DFT results

DD-PBE0 on HSE06 geometries predicts that the complex formed by F replacing O and Y replacing Zr in monoclinic ZrO2 (charge +1, spin 1/2, on the O site with 3 Zr at a mean 2.09 Å, about C1 symmetry, nucleus: O with 3 Zr at 2.07 to 2.18 Å, 2.59 Å from the atom with the most spin) has an isotropic hyperfine interaction with the oxygen-17 nucleus of -18.6 MHz, an anisotropic part b of the ¹⁷O hyperfine interaction (A∥ = a_iso + 2b) of -21.4 MHz, an oxygen-17 quadrupole coupling constant (QCC) of -2.10 MHz and a local spin population from Voronoi analysis of 0.130 electrons.
r2SCAN+rVV10//rev-vdW-DF2 predicts that the reaction Al(CH3)2Cl* → Al(CH3)Cl* + CH3* on Al/Ni-terminated NiAl(110) precovered with 2.4 dmap per nm² (1.64 nm² cell, dmap: 1-dimethylamino-2-propoxide) (remark: the same calculation in rev-vdW-DF2 missed its lab check on clean surfaces' barriers; the layer has a lower arrangement that the search missed; the barrier may be too high, as the path starts above the reactants' lowest state; the layer rearranges into a higher form than its reference, and a lower one may exist; the clean surface's cell may differ in width) has a change in transition-state energy from the clean surface, with both energies relative to the gas of 0.49 eV.